- tetragonal platinum(II) sulfide, S_Pt[0], 32-atom supercell at -0.75% equibiaxial strain parallel to (001), S-rich growth conditions: PET-MAD-S 1.6 (machine-learned potential) defect formation energy 0.55 eV
- AlGa5Se3S3, V_Ga[0] (next to 1 Al, 2 S and 1 Se) in a sheet, pure-element reservoirs, 36-atom supercell: DFT-LDA (remark: doubtful: it includes the strain energy of another functional's geometry) defect formation energy 2.47 eV
- 2H-molybdenum disulfide in P63/mmc, No. 194, Li_i[0], S-rich limit, 24-atom supercell: MACE-MPA-0 (machine-learned potential) (remark: doubtful: it includes the strain energy of another functional's geometry) defect formation energy -1.17 eV
- NaH6Al3Se2O14 in R-3m, No. 166, V_H[0], pure-element reservoirs, 26-atom supercell: DFT (PBEsol) defect formation energy 3.22 eV
- Al2B3N5 in Cm, No. 8, V_N[0] (site 1 of 5), pure-element reservoirs, 30-atom supercell: DFT (PBEsol) (remark: doubtful) defect formation energy 5.41 eV
- Zr3C2 in R-3c, No. 167, V_Zr[0], C-rich limit, 30-atom supercell: MACE-MPA-0 (machine-learned potential) defect formation energy 3.59 eV
- C15 HfFe2 in Fd-3m, No. 227, V_Hf[0], Fe-rich limit, 24-atom supercell: DFT (PBE) defect formation energy 2.37 eV
- trigonal Se in P3221, neutral Li interstitial, 27-atom cell, from the pure elements: PBE+D3 (remark: doubtful: it includes the strain energy of another functional's geometry) defect formation energy -0.67 eV
- B2 AuZn, B_i[0], Au-rich limit, 32-atom supercell: MACE-MPA-0 (machine-learned potential) defect formation energy 2.70 eV
- InSi2VO8 in I-4m2, neutral Si vacancy (site 1 of 2), 36-atom cell, from the pure elements: DFT (PBE) defect formation energy 10.84 eV
- GaAl2N3 in Cmc21, No. 36, V_N[0] (next to 4 Al), pure-element reservoirs, 24-atom supercell: MACE-MPA-0 (machine-learned potential) defect formation energy 5.59 eV
- BiSb3S3Te3 in Cm, neutral S interstitial, 30-atom cell, from the pure elements: PBE+D3(BJ) defect formation energy 0.79 eV